compound	symmetry	system	method	remark	result	experimental value
trigonal cesium chlorostannate (10$\bar{1}$0)	P$\bar{3}$m1	thickness t = 12.5 Å	r²SCAN	-	ionization energy 6.56 eV	-
tetragonal Mg$_5$PdRh$_4$ (110)	P4/mmm	thickness t = 4.4 Å	MS1	-	computed bandgap 0.00 eV	-
orthorhombic Ba$_5$F$_2$N$_4$Ta	Amm2	neutral barium vacancy ($\mathrm{V_{Ba}}$) (4-fold site), 36-atom supercell, elemental reference states	r2SCAN+SOC	doubtful: it includes the strain energy of another functional's geometry	defect formation enthalpy ΔH$_f$ 0.85 eV	-
omega-phase titanium	-	germanium substitutional ($\mathrm{Ge_{Ti}}$) (14-fold site), 1/36 substitution	SOGGA11	doubtful: it includes the strain energy of another functional's geometry	substitutional energy -1.05 eV	-
monoclinic S$_4$Se$_2$TiZr$_2$	Cm	-	DFT-LDA	-	computed bandgap 0.17 eV	-
CuAu-ordered copper indium disulfide	-	lithium replacing copper ($\mathrm{Li_{Cu}}$), 1/8 substitution	HSE	-	computed maximum gap around the Fermi energy 1.259 eV; computed highest occupied to lowest unoccupied eigenvalue gap 1.259 eV	undoped CuInS2 (I-42d): band gap 1.54 eV (direct)
tetragonal AsBaGaRh$_2$	I4mm	bismuth replacing arsenic ($\mathrm{Bi_{As}}$), 1/5 substitution	vdW-DF2	doubtful: it includes the strain energy of another functional's geometry	substitutional energy 1.21 eV	-
TiVMoCo	P4mm	(110) surface, 4.3 Å film	optB86b-vdW	-	electron work function 4.49 eV	-
rhombohedral Pd$_3$Se$_2$Tl$_2$	R$\bar{3}$m	neutral thallium vacancy ($\mathrm{V_{Tl}}$) (8-fold site), periodic cell with 28 atoms	r²SCAN	-	mean outward displacement of first-shell atoms from the defect site 0.004 Å; largest host-atom relaxation distance 0.080 Å	-
RhPt	I41/amd	(110) surface, 5.4 Å film	HSE	-	electron work function 5.24 eV	-
tetragonal AsLaRh$_2$Sb (100)	P4/nmm	thickness t = 4.4 Å	GGA-PBEsol	-	computed bandgap 0.00 eV	-
rhombohedral Nb$_2$O$_8$Sr$_3$	R$\bar{3}$m	-	DFT-LDA	-	orientationally averaged effective hole mass (harmonic average) 2.181 m_e	-
monoclinic Co$_4$Nb$_3$Si$_4$Ti	Pm	-	MACE-MPA-0 (machine-learned potential)	-	S-wave velocity of the polycrystalline material 2.969 km/s; θ$_D$^el 402.7 K	-
BaPdAlSi₂	#119	lanthanum incorporated on the barium sublattice, 1 in 5	r²SCAN	-	substitutional energy -1.25 eV	-
Ti3Cu4Ge2	P-62m	-	r²SCAN	-	density of states within about 0.2 eV of the Fermi energy 0.450 states/eV per atom	-
PbSn4SeTe4	I4/mmm	(100) surface, 6.6 Å film	SevenNet-0 (machine-learned potential)	-	surface energy per unit area 0.30 J/m^2	-
hexagonal Sn$_3$Ti$_5$	P6$_3$/mcm	lutetium replacing titanium ($\mathrm{Lu_{Ti}}$) (8-fold site), 1/20 substitution	HSEsol	-	density of states within about 0.4 eV of the Fermi energy 0.507 states/eV per atom	-
rhombohedral GaNiO$_3$	R$\bar{3}$	-	r²SCAN	without LO-TO splitting	highest-frequency Γ mode without LO–TO splitting 697 1/cm	-
PtAuAg2	C2/m	-	r2SCAN+SOC	doubtful: it includes the strain energy of another functional's geometry	enthalpy of formation -0.04 eV per atom	-
Nb10Si7	P-31m	neutral Si vacancy (6-fold site), 34-atom cell	GGA-PBEsol	doubtful: the average over energy may be far from the value at the Fermi level itself, and can even change the other way	density of states within about 0.4 eV of the Fermi energy 0.609 states/eV per atom	-
orthorhombic BaPb$_2$	Pnma	-	GGA-PBEsol	-	enthalpy of formation -0.49 eV per atom	-
cubic HNZr (110)	F$\bar{4}$3m	thickness t = 3.5 Å	HISS	-	computed direct band gap 4.331 eV	-
tetragonal AlRu$_4$Ta$_3$ (110)	P4/mmm	thickness t = 10.8 Å	HSE	doubtful: it includes the strain energy of another functional's geometry	surface energy per unit area 2.52 J/m^2	-
CsLiMgS2	I-4m2	neutral Cs vacancy, 25-atom cell	r²SCAN	-	net magnetic moment of the simulation cell (spin only) 1 Bohr magnetons; highest spin moment of any atom 0.117 Bohr magnetons	-
Au2AgAl	P4/mmm	-	r²SCAN	-	density of states within about 0.4 eV of the Fermi energy 0.271 states/eV per atom	-
monoclinic MgO$_{16}$W$_4$Zn$_3$	C2	-	PET-OMAD-S (machine-learned potential)	-	bulk modulus K 150 GPa	-
cubic CuPtTaZn (110)	F$\bar{4}$3m	thickness t = 4.3 Å	AM05	doubtful: it includes the strain energy of another functional's geometry	surface energy per unit area 2.18 J/m^2	-
tetragonal Mg$_3$Rh$_4$Ti	P4/mmm	gold replacing rhodium ($\mathrm{Au_{Rh}}$), 1/16 substitution	HSE	-	substitutional energy 0.23 eV	-
hexagonal CSbTi$_2$ (10$\bar{1}$0)	P6$_3$/mmc	thickness t = 8.3 Å	r²SCAN	-	density of states within about 0.2 eV of the Fermi energy 0.936 states/eV per atom	-
trigonal Ge$_4$Ni$_4$Pt$_3$	P3m1	-	r²SCAN	-	unit cell dimension a 3.956 Å; lattice constant c 11.48 Å	-
V$_2$W	-	film, in (10$\bar{1}$0) orientation,, roughly 11 Å in thickness, a {211} face of the cubic parent, outermost vanadium substituted with chromium	HSE	-	density of states within about 0.2 eV of the Fermi energy 0.781 states/eV per atom	-
orthorhombic Pd$_4$Si	Fdd2	gallium replacing silicon ($\mathrm{Ga_{Si}}$), 1/6 substitution	optB88-vdW	doubtful: it includes the strain energy of another functional's geometry	substitutional energy 0.52 eV	-